Simulation summary

amorphous InGaZnO$_4$, Ga atom (bonded to 4 O; 3.63 Å from the defect) at interstitial H (charge -1; as H on metal; nearest metals In at 1.7 Å, Ga at 1.9 Å, Ga at 2.9 Å, In at 3.4 Å and In at 3.5 Å) by HSE06 on r2SCAN geometries (remark: such values missed their lab check; a learned potential made the glass; usually not the lowest form at this charge) => ⁷¹Ga NMR quadrupolar coupling parameter C_Q 16.6 MHz